DFT (PBE) gives Fe₄Co [No. 166] (remark: doubtful: it includes the strain energy of another functional's geometry) an enthalpy of formation of 0.25 eV per atom. DFT (PBE) gives the (110) facet of Heusler VCo₂Si (4.0 Å film) a specific surface energy of 1.90 J/m². DFT (PBEsol) predicts that Ga₂Al₂P₃Cl₃ [No. 5] has a volume of 19.9 Å³/atom. DFT (r2SCAN) gives α-Sr2VO4 [I4/mmm] a density of states N(E) averaged over approximately E_F ± 0.2 eV of 0.299 states/eV per atom, a spin polarisation of the electronic states near the Fermi level of 97.68 % and a maximum local spin moment of 0.999 μB. r2SCAN+D3(BJ) predicts that RbSrCO₃F [No. 187] has a theoretical bandgap of 4.81 eV. PET-OMat-S (machine-learned potential) predicts that TiW4 [R-3m] has a volume of 16.1 Å³/atom. MS2 predicts that the (010) facet of In₃Al₂NAs₄ [No. 160] (8.1 Å film) has a conduction band minimum below the vacuum level of 4.36 eV. DFT (PBE) predicts that the (112̄0) facet of TaMoN₂ [No. 194] (7.3 Å film) has an average nearest-neighbor distance of 2.106 Å, a height difference between the highest and lowest nuclei in the film of 5.737 Å and a shortest interatomic distance of 2.046 Å. hybrid DFT (HSE06) predicts that the (112̄0) facet of InSc₂N₃ [No. 156] (5.2 Å film) has an ionisation energy of 4.62 eV. DFT (LDA) predicts that a thin (101̄0)-oriented layer of Ta₂NbN₃ (about 14 Å thick (on the ordered crystal's own axes), with P for the outermost N) has a work function φ of 5.11 eV. PBE+D3 predicts that the (100) facet of α-anhydrous cadmium sulfate (9.9 Å film) has an ionisation energy of 7.36 eV. SevenNet-0 (machine-learned potential) gives SrZrPd₂Sb₂ [No. 160] an enthalpy of formation of -0.87 eV per atom.